First-principles data

We ran r2SCAN+rVV10 and r2SCAN on GePSb [Pm, no. 6] (remark: signs depend on the cell's orientation) and found that its e11 coefficient is -0.43 C/m2, its e12 coefficient is -0.15 C/m2, its e13 coefficient is -0.03 C/m2, its e15 coefficient is -0.04 C/m2, its e24 coefficient is 0.06 C/m2 and its e26 coefficient is -0.07 C/m2.
We ran r2SCAN+rVV10 and r2SCAN on InS₂Y [R3m, no. 160] (remark: signs depend on the cell's orientation) and found that its e15 coefficient is 0.47 C/m2, its e22 coefficient is -0.39 C/m2, its e31 coefficient is 1.17 C/m2 and its e33 coefficient is 1.49 C/m2.